Computed values

formula; symmetry; system; method; remark; result
beryllium-doped InAlP2 (P-4m2) containing 3.4×10²⁰ cm⁻³ of substitutional Be_In (3.12% of that sublattice); -; ordered alloy supercell, periodic charge-neutral doping, pristine r2SCAN lattice constants, SOC not included; TASK on r2SCAN geometries; not checked against measurements; "hole Fermi energy measured down from the top of the valence band 0.149 eV; Fermi level position below the conduction band minimum 2.724 eV"
amorphous Ga2O3; -; Ga atom (bonded to 4 O at 1.82 to 1.90 Å) (the higher in coupling of 2 such), undefected host, quenched structure no. 8; r²SCAN; "such values missed their lab check; a learned potential made the glass"; "C_Q (e²qQ/h) of ⁷¹Ga 18.8 MHz; EFG tensor asymmetry 0.58"
gas-phase reaction of Pt(CH3)2(cod) and SiH2Cl2 yielding PtH(CH3)(cod) and SiHCl2CH3; -; cod: 1,5-cyclooctadiene; ωB97X-D3(BJ); -; "reacting Pt-C bond length in reactant 1 2.06 Å; Mayer bond order (MBO) of the reactive Pt–C bond in the first reactant 0.93; net charge on the Pt atom in reactant 1 by Hirshfeld partitioning 0.36 e; reacting Si-H bond distance in reactant 2 1.47 Å; Mayer bond order in reactant 2 of the Si–H bond involved in the reaction 0.94; silicon partial charge in reactant 2 (Hirshfeld scheme) 0.35 e"
polar orthorhombic (Pca21) HfO2 with Mg on 6.25% of the cation sites and compensating vacancies on 3.12% of the O sites; -; (001) film at -2% biaxial strain, one quasi-random Hf30Mg2O62 cell, single domain, axis 1 the long one and 3 along the polarization as counted from fluorite; GGA-PBEsol; not checked against measurements; "second-order elastic constant C11 385 GPa; second-order elastic constant C22 390 GPa; second-order elastic constant C33 415 GPa; second-order elastic constant C23 150 GPa; second-order elastic constant C13 124 GPa; second-order elastic constant C12 186 GPa"
Ta2C; P-3m1; dissolved Ga, rich limits set by the pure elements or spontaneous vacancies, ignoring other compounds; RPBE on r2SCAN geometries; the same calculation in r2SCAN missed its lab check; "equilibrium E_a for Ta-vacancy-assisted diffusion from the ground-state site, Ta-rich 7.93 eV; equilibrium activation energy for diffusion by the Ta vacancy mechanism, relative to its most stable site (C-rich limit) 6.94 eV"
the reaction Si2H6* → 2 SiH3* on Ir(111) precovered with 1.9 hfac per nm²; -; 1.61 nm² cell, hfac: hexafluoroacetylacetonate; optB88-vdW//rev-vdW-DF2; "not checked against measurements; an adsorbed state may be short-lived; only a state on top of the layer, and a chemisorbed one may have been missed; it may split as it lands; a bond is so stretched that an adsorbate may be little more than its pieces"; Δ_rE for separately adsorbed species -2.67 eV
4H-SiC; No. 186; C–Ga defect pair (C_Si–Ga_Si), 4H polytype, Si(h) and Si(k) sites, q = 0, S = 1/2, symmetry ~Cs; DD-PBE0 on HSE06 geometries; -; "combined contribution of all carbon atoms to the net spin magnetisation 0.90 electrons; combined contribution of all gallium atoms to the net spin magnetisation 0.05 electrons; combined contribution of all silicon atoms to the net spin magnetisation 0.05 electrons"
the reaction Zr(N(CH3)2)* → Zr* + N(CH3)2* on Al-terminated D023-ZrAl3(110); -; -; r2SCAN+rVV10//rev-vdW-DF2; "the same calculation in rev-vdW-DF2 missed its lab check; the barrier may be too low, as DFT didn't follow the whole path; an earlier saddle may be higher"; barrier height from the adsorbed reactant to the transition state 1.06 eV
monoclinic ZrO2; -; La–vacancy defect pair (La_Zr–V_O), charge +2, spin 1/2, on the O site with 3 Zr at a mean 2.09 Å, about C1 symmetry, nucleus: Zr with 6 O at 1.98 to 2.15 Å, 2.15 Å from the atom with the most spin; DD-PBE0 on HSE06 geometries; the isotropic part lacks core polarization; ⁹¹Zr anisotropic hyperfine coupling constant b (A∥ = a + 2b) 0.30 MHz
diamond-cubic Ge; Fd-3m; Sb on Ge's site next to interstitial F, in its lowest form at each charge; HSE06; -; "V_rel (q = 0) 16.5 Å^3; slope of the defect formation energy versus biaxial strain in the (001) plane (tensile positive) for charge state 0 -97 meV/%; strain coefficient of the formation energy for uniaxial stress along [110], tension positive, charge state q = 0 -47 meV/%"
low quartz (SiO2); -; vacancy–H defect pair (V_Si–H_i), net moment 1 μB in the 0 state and 0 μB in the -1 state, metastable atomic configuration in the 0 and -1 states; HISS + one-dimensional multiphonon theory with HSE06 coupling; "from an extrapolated curve; other routes probably dominate; such values missed their lab check badly, and real capture can be far faster"; σ_p(T = 300 K) for direct multiphonon capture of a hole at a defect of charge -1 2.4e-19 cm²
GaInO4Zn; P2/m; substitutional Tc impurity at the Ga site, Ga and Zn ordered in rows, charge 0, spin 2, about Cs symmetry, nucleus: Ga with 5 O at 1.91 to 2.02 Å, 3.15 Å from the atom with the most spin; DD-PBE0 on HSE06 geometries; -; "nuclear quadrupole coupling constant (NQCC) of gallium-69 14.4 MHz; Voronoi spin population of the atom 0.006 electrons"